DFT results

We ran ωB97X-D3(BJ) on gaseous TeCl(NMe2) (name: chloro(dimethylamido)tellurium) and found that its Hirshfeld charge on the Te atom is 0.26 e, its Hirshfeld charge on the Cl atom is -0.20 e and its Hirshfeld charge on the dimethylamido ligand is -0.06 e.
We ran B2GP-PLYP-D3(BJ)//ωB97X-D3(BJ) on gaseous Ru(EtCp)(CO)⁻ (triplet, anion of: carbonyl(ethylcyclopentadienyl)ruthenium) (remark: the singlet is spin-contaminated, so the true gap is probably about twice this) and found that its electronic energy of the singlet relative to the triplet is 0.13 eV.
We ran r²SCAN+rVV10 on the reaction [C2H2N3]H* + Ru(EtCp)2 → [C2H2N3]Ru(EtCp)* + EtCpH (Ru(EtCp)2 = bis(ethylcyclopentadienyl)ruthenium) at a full inhibitor layer of 1,2,4-triazole (bound by triazole → C2H3N3*; 3.8 per nm²), less one molecule per cell, on pristine Ru(0001) (cell footprint 1.57 nm²) (remark: not checked against measurements) and found that its reaction energy (from the separated reactants to the adsorbed products) is 0.01 eV.
We ran RPBE//rev-vdW-DF2 on the reaction Ti(Cp)* → Ti* + (Cp)* on Si-terminated TiSi(210) (axes b < c < a) (remark: this method puts whole depositions too far uphill) and found that its reaction energy (each species adsorbed separately) is 1.68 eV.
When the reaction Ti(N(CH3)2)2(NH3)* → Ti(N(CH3)2)2* + NH3* on N/Ti-terminated TiN(100) is calculated with RPBE//rev-vdW-DF2, the activation barrier from the adsorbed reactant is 0.60 eV.
We ran PBE0-D3(BJ)/SMD//B3LYP-D4 on the aqueous scission of the silicon–nitrogen bond in Si(NH2)3-N(CH3)2 (a molecular model for SiCN) by HF in the presence of H3O⁺ (3 more waters included explicitly, 1 mol dm⁻³ etchant with its components already associated, proceeds associatively) (remark: this method missed its lab check; the change with temperature is unreliable; probably overstates the barrier, as another protonated group would leave first; ωB97M-V's Si-N barriers are far below those from measured etch rates) and found that its log10 of the Eyring rate per bond in s⁻¹ (80 °C, 1 mol/L of preassociated etchant) is 6.6.
When the Σ17 (223)[1-10] symmetric tilt grain boundary in bcc W is calculated with PBEsol + Landauer transport (remark: the same calculation in r2SCAN missed its lab check), the specific resistance is 1.16 fΩ m², the mean electron reflection probability is 51.8 % and the Landauer conductance per area is 0.4449 ×10¹⁵ S/m².
When one Xe atom in hydrogen-free a-SiOC containing 9 at.% carbon (Si42C10O64 cell) (energetically preferred site in one glass model, centered 3.46 Å from the nearest atom of the unperturbed network, closest approach Xe–O at 3.49 Å) is calculated with r²SCAN on r²SCAN+rVV10 geometries (remark: not checked against measurements; the glass is a bond-switching model), the solution energy (from the free gas, negative if bound) is -0.06 eV.
We ran r²SCAN+rVV10//rev-vdW-DF2 on an adsorbate layer of N(CH3)2 on Al3Ta(110) with Al termination (1.4 nm² of surface per periodic cell) (remark: not checked against measurements; lies above a mixture of thinner and denser layers in rev-vdW-DF2) and found that its mean formation energy per adsorbate (5.0 per nm², against CH4(g), NH3(g) and H2(g)) is 1.37 eV.
When the Si–vacancy complex (Si_Ga–v_Ga) in InGaZnO4 (indium gallium zinc oxide) (P2/m) (Ga and Zn ordered in rows, charge -1, spin 1/2, about C1 symmetry, nucleus: In with 6 O at 2.09 to 2.29 Å, 4.83 Å from the atom with the most spin) is calculated with DD-PBE0 on HSE06 geometries (remark: this charge is never the stable one; the isotropic part lacks core polarization), the isotropic ¹¹⁵In hyperfine coupling a is -11.8 MHz and the axial ¹¹⁵In hyperfine coupling b (A∥ = a + 2b) is 0.41 MHz.
When the reaction ZrH2* + F* + H2(g) → ZrH3* + HF(g) at a top Zr atom (originally bonded to 6 F) on ZrF4 (β polymorph), (100) surface (simulation cell with a 1.54 nm² cross-section parallel to the surface) is calculated with rev-vdW-DF2//r²SCAN+rVV10 (remark: not checked against measurements), the reaction energy of the ligand's uptake is 2.16 eV.
When the gas-phase ion-pair formation e⁻ + InMe(NMe2) → In(NMe2)⁺ + CH3⁻ + e⁻ is calculated with ωB97M-V//ωB97X-D3(BJ) (remark: not checked against measurements), the thermochemical threshold energy at 0 K is 7.62 eV.
When a free-standing 0.84 nm thick (110) film of RuAl (Pm-3m) (4 atomic layers) is calculated with r2SCAN (remark: this method missed its lab check on elements' work functions; magnetic here, unlike the bulk, perhaps spuriously), the work function is 4.78 eV.
When the sulfur–bromine neutral-atom pair in isolation (state: lowest found, energy reference: free atoms) is calculated with scalar-relativistic r²SCAN (remark: not checked against measurements), the interaction energy (1.1 Å apart) is 68.90 eV, the interaction energy (1.2 Å apart) is 43.67 eV, the interaction energy (1.3 Å apart) is 26.69 eV, the interaction energy (1.4 Å apart) is 15.48 eV, the interaction energy (1.5 Å apart) is 8.194 eV and the interaction energy (1.6 Å apart) is 3.543 eV.
We ran r2SCAN on O at the Σ13 (431)[-111] symmetric tilt grain boundary in fcc Cu (one solute atom per 0.98 nm²) (remark: only its sign was checked against measurements) and found that its Rice-Wang change in the work of separation per solute atom (negative if embrittling) (solute left where the cleavage finds it) is -0.54 eV and its change in the work of separation per area (solute left where the cleavage finds it) is -0.09 J/m².
We ran HSE06 (partly with r²SCAN force constants) + T-matrix and Boltzmann transport on Be on Hf's site in monoclinic HfO2 (P21/c) (charge -2, Be relaxed off the site, like an interstitial beside a vacancy, no free-carrier scattering, averaged over directions) (remark: the same calculation in r2SCAN missed its lab check on dopants that give free carriers; the defect's scattering is probably a little low; the host's anharmonic force constants fit less well than usual) and found that its lattice thermal conductivity at 300 K (1e17 defects/cm³) is 13.1 W/(m K), its lattice thermal conductivity at 300 K (1e18 defects/cm³) is 13.0 W/(m K), its lattice thermal conductivity at 300 K (1e19 defects/cm³) is 12.6 W/(m K), its lattice thermal conductivity at 300 K (1e20 defects/cm³) is 9.91 W/(m K) and its lattice thermal conductivity at 300 K (1e21 defects/cm³) is 4.74 W/(m K).